Calculated properties

[DFT-r2SCAN] GdO3Sc (space group P63cm): ΔEf = -3.77 eV/atom